Calculated properties

| compound | space group | case | theory | remark | result |
|---|---|---|---|---|---|
| TaPd5Zn4 | #123 | neutral Zn vacancy (site 1 of 2), 40-atom cell, from the pure elements | r2SCAN | - | E_f 1.53 eV |
| NiCu6Zn | #123 | neutral antisite Ni on the Zn sublattice, 32-atom cell | r2SCAN | - | DOS within ~0.4 eV of E_F 0.357 states/eV per atom |
| Ti2Pt2Cu2InAl | P-4m2 | Hf substituting for Ti (14-fold site), 1 in 8 | LDA | - | DOS within ~0.4 eV of E_F 0.437 states/eV per atom |
| La5P4Sb | C2/m | - | MACE-MPA-0 (machine-learned potential) | - | cell volume per atom 29.1 Å3/atom |
| Sc3Zr | #194 | (0001) surface, 5.1 Å film | TM | doubtful: it includes the strain energy of another functional's geometry | E_surf 1.50 J m⁻² |
| HfTiInAl | #139 | - | PET-OMAD-S (machine-learned potential) | - | cell volume per atom 18.4 Å3/atom |
| VMo2 | Cmcm | (010) surface, 13.0 Å film | vdW-DF2 | - | E_surf 2.45 J m⁻² |
| CsIn3 | #22 | substitutional Sn on the In site (6-fold site), 1 in 18 | AM05 | doubtful: it includes the strain energy of another functional's geometry | energy of substitution 0.19 eV |